Task: estimate the DFT-PBE result for Mn3PtCo2Sb3 [P3m1, #156].
Answer: D(E) averaged from about 0.2 eV below to about 0.2 eV above E_F 0.432 states/eV per atom, DOS spin polarization near E_F 81.71 % and highest spin moment of any atom 3.351 μB

Task: estimate the DFT-PBE result for ZrTaMn [Imma] (-3% biaxial strain in the (010) plane, other dimensions held).
Answer: D(E) averaged from about 0.2 eV below to about 0.2 eV above E_F 0.781 states/eV per atom, total energy per atom referenced to zero strain 41.04 meV per atom and average in-plane stress (σ_xx + σ_yy)/2 (tensile > 0) -13.25 GPa

Task: estimate the PW91 result for TiWNi3Al3 [R3m, #160].
Answer: D(E) averaged from about 0.2 eV below to about 0.2 eV above E_F 0.468 states/eV per atom

Q: What does DFT-PBE give for γ-ZrH (under an applied pressure of 3 GPa)?
A: The D(E) averaged from about 0.2 eV below to about 0.2 eV above E_F is 0.531 states/eV per atom and the mean carrier speed at the Fermi energy is 3.621 10⁵ m/s.

Task: estimate the DFT-PBE result for Ba3Al2Si2 [Immm, #71] (-1.5% (100) biaxial strain).
Answer: D(E) averaged from about 0.2 eV below to about 0.2 eV above E_F 0.451 states/eV per atom, total energy per atom referenced to zero strain 3.607 meV per atom and average in-plane stress (σ_xx + σ_yy)/2 (tensile > 0) -1.278 GPa

Q: What does DFT-PBE give for Heusler VCo2Si?
A: The D(E) averaged from about 0.2 eV below to about 0.2 eV above E_F is 0.835 states/eV per atom, the mean carrier speed at the Fermi energy is 2.009 10⁵ m/s, the DOS spin polarization near E_F is 65.78 % and the highest spin moment of any atom is 1.069 μB.

Q: What does GFN1-xTB (tight binding) give for NbWSe4 [P-6m2, #187] (-2.4% (0001) biaxial strain)?
A: The D(E) averaged from about 0.2 eV below to about 0.2 eV above E_F is 0.796 states/eV per atom, the total energy per atom referenced to zero strain is 9.928 meV per atom and the average in-plane stress (σ_xx + σ_yy)/2 (tensile > 0) is -3.720 GPa.

Q: What does r2SCAN+rVV10 give for orthorhombic As (under an applied pressure of 0.5 GPa) (remark: doubtful: it relaxed to a cell whose proportions differ from the given one's by over 8%)?
A: The D(E) averaged from about 0.2 eV below to about 0.2 eV above E_F is 0.016 states/eV per atom.

Task: estimate the DFT-r2SCAN result for antiperovskite Co3SnC [Pm-3m, #221].
Answer: D(E) averaged from about 0.2 eV below to about 0.2 eV above E_F 0.382 states/eV per atom, DOS spin polarization near E_F -39.06 % and highest spin moment of any atom 1.014 μB

Task: estimate the r2SCAN+rVV10 result for RuIr3Ni2Si3 [P3m1, #156].
Answer: D(E) averaged from about 0.2 eV below to about 0.2 eV above E_F 0.646 states/eV per atom

Task: estimate the DFT-PBEsol result for NbRe3 [P4/mmm].
Answer: D(E) averaged from about 0.2 eV below to about 0.2 eV above E_F 0.892 states/eV per atom and mean carrier speed at the Fermi energy 5.357 10⁵ m/s

Q: What does PBE+D3(BJ) give for ZrSSe [R3m, #160]?
A: The D(E) averaged from about 0.2 eV below to about 0.2 eV above E_F is 0.154 states/eV per atom and the mean carrier speed at the Fermi energy is 1.796 10⁵ m/s.

Q: What does PBE+D3(BJ) give for BiVS4 [P2/m, #10]?
A: The D(E) averaged from about 0.2 eV below to about 0.2 eV above E_F is 0.356 states/eV per atom, the DOS spin polarization near E_F is 24.32 % and the highest spin moment of any atom is 0.183 μB.

Q: What does DFT-PBE give for TaWTiN3 [Cm] (+0.5% uniaxial strain along [010]) (remark: doubtful)?
A: The D(E) averaged from about 0.2 eV below to about 0.2 eV above E_F is 0.095 states/eV per atom.

Task: estimate the DFT-PBE result for a two-dimensional (2D) nanosheet of NbOS.
Answer: D(E) averaged from about 0.2 eV below to about 0.2 eV above E_F 1.207 states/eV per atom

Q: What does LDA (VWN) give for HfMoP2 [Imm2]?
A: The D(E) averaged from about 0.2 eV below to about 0.2 eV above E_F is 0.207 states/eV per atom and the mean carrier speed at the Fermi energy is 2.935 10⁵ m/s.

Task: estimate the DFT-r2SCAN result for Sr2CrGeO6 [Fm-3m, #225].
Answer: D(E) averaged from about 0.2 eV below to about 0.2 eV above E_F 0.365 states/eV per atom, DOS spin polarization near E_F 100 % and highest spin moment of any atom 2.121 μB

Task: estimate the DFT-PBE result for TiTaO4 [P-4m2].
Answer: D(E) averaged from about 0.2 eV below to about 0.2 eV above E_F 0.707 states/eV per atom, DOS spin polarization near E_F 83.14 % and highest spin moment of any atom 0.691 μB

Task: estimate the DFT-PBE result for MgCu3S4 [P4mm, #99].
Answer: D(E) averaged from about 0.2 eV below to about 0.2 eV above E_F 0.310 states/eV per atom

Task: estimate the DFT (LDA) result for B2NAs [P3m1, #156] (using the B2NP cell parameters).
Answer: D(E) averaged from about 0.2 eV below to about 0.2 eV above E_F 0.074 states/eV per atom, G_VRH 177.5 GPa, isotropic Young's modulus in the Voigt–Reuss–Hill (VRH) scheme 439.9 GPa, elastic constant C11 488.7 GPa, elastic constant C12 151.7 GPa and elastic constant C13 127.2 GPa

Task: estimate the DFT-PBE result for Ag6AlSb [Pmm2, #25] (under uniaxial strain of +1% in the [010] direction).
Answer: D(E) averaged from about 0.2 eV below to about 0.2 eV above E_F 0.281 states/eV per atom, total energy per atom referenced to zero strain 0.169 meV per atom and uniaxial stress σ (positive in tension) 0.259 GPa

Q: What does DFT-PBE give for GaSr2VO6 [P4/mmm, #123] (using the ScSr2VO6 cell parameters)?
A: The D(E) averaged from about 0.2 eV below to about 0.2 eV above E_F is 0.097 states/eV per atom.

Task: estimate the PW91 result for SnIn2S2Te2 [I-4m2, #119].
Answer: D(E) averaged from about 0.2 eV below to about 0.2 eV above E_F 0.264 states/eV per atom

Q: What does DFT-PBEsol give for IrS2 [Pnnm, #58]?
A: The D(E) averaged from about 0.2 eV below to about 0.2 eV above E_F is 0.780 states/eV per atom.

Task: estimate the DFT (LDA) result for RuVO4 [Cmmm, #65].
Answer: D(E) averaged from about 0.2 eV below to about 0.2 eV above E_F 0.564 states/eV per atom

Task: estimate the MS2 result for TaPtS2Se2 [P-3m1, #164] (+0.5% (0001) biaxial strain).
Answer: D(E) averaged from about 0.2 eV below to about 0.2 eV above E_F 0.323 states/eV per atom

Task: estimate the DFT-PBEsol result for L12 AuCu3 [Pm-3m, #221] (under uniaxial strain of +2% in the [001] direction).
Answer: D(E) averaged from about 0.2 eV below to about 0.2 eV above E_F 0.295 states/eV per atom, mean carrier speed at the Fermi energy 8.351 10⁵ m/s, total energy per atom referenced to zero strain 1.079 meV per atom and uniaxial stress σ (positive in tension) 1.941 GPa

Q: What does DFT-PBEsol give for Hg2TeS [Fmmm, #69] (under an applied pressure of 4 GPa)?
A: The D(E) averaged from about 0.2 eV below to about 0.2 eV above E_F is 0.450 states/eV per atom.

Q: What does DFT-PBE give for HfTi2N3 [I4/mmm, #139] (+1.5% (001) biaxial strain)?
A: The D(E) averaged from about 0.2 eV below to about 0.2 eV above E_F is 0.399 states/eV per atom, the total energy per atom referenced to zero strain is 8.788 meV per atom and the average in-plane stress (σ_xx + σ_yy)/2 (tensile > 0) is 8.805 GPa.

Task: estimate the DFT-PBEsol result for Mg2Cu2S3Se [P3m1, #156].
Answer: D(E) averaged from about 0.2 eV below to about 0.2 eV above E_F 0.532 states/eV per atom

Task: estimate the DFT (LDA) result for Ir2Si [P6_3/mmc, #194].
Answer: D(E) averaged from about 0.2 eV below to about 0.2 eV above E_F 0.483 states/eV per atom

Task: estimate the DFT-r2SCAN result for Sn2CGe [R3m, #160] (under uniaxial strain of -1% in the [1-100] direction).
Answer: D(E) averaged from about 0.2 eV below to about 0.2 eV above E_F 0.166 states/eV per atom and mean carrier speed at the Fermi energy 4.486 10⁵ m/s